Calculated properties

With r2SCAN+rVV10//rev-vdW-DF2, we obtain for the surface step CH3C(C)C(CH)CH2* + O* → CH3C(C)C(C)CH2* + OH* on the (10-15) face of ruthenium (remark: not checked against measurements) a ΔE_rxn (species adsorbed separately) of -0.43 eV.

Calculations on the reaction Ru(PhEt)(Et-chd) → C16H21Ru* + H* (by C-H scission; Ru(PhEt)(Et-chd) = (1-ethyl-1,4-cyclohexadiene)(ethylbenzene)ruthenium) on clean Mo(110) surface (supercell area of 1.12 nm²) with rev-vdW-DF2//r2SCAN+rVV10 (remark: not checked against measurements) yield an energy change of reaction from isolated reactants to adsorbed products of -4.44 eV.

Calculations on the etch step (*O)Si(OH)3 + H2O(g) + NH3(g) → *OH + NH3(g) + Si(OH)4(g) (H2O breaking the last Si-O back bond, with NH3 as the proton's relay; once the site has reacted with 1 H2O) on (0001)-oriented α-quartz (SiO2) with 9.7 × 10¹⁴ geminal surface hydroxyls per cm² (in-plane cell area of 1.44 nm²) with HSE06-D3(BJ)//r2SCAN+rVV10 with a CCSD(T) cluster correction (remark: not checked against measurements; other bonds change too) yield an E_rxn (non-interacting products minus non-interacting reactants) of 0.86 eV, a ΔE (separated reactants → adsorbed products) of -0.53 eV and a desorption energy E_des of both gas-phase products of 1.39 eV.